[PBE] defect chalcopyrite HgGa2Se4: volume = 27.1 Å³/atom
[PET-OMAD-S+D3(BJ) (machine-learned potential)] YScAlN3 (P3m1) (remark: without LO-TO splitting): highest zone-center phonon frequency = 690 cm-1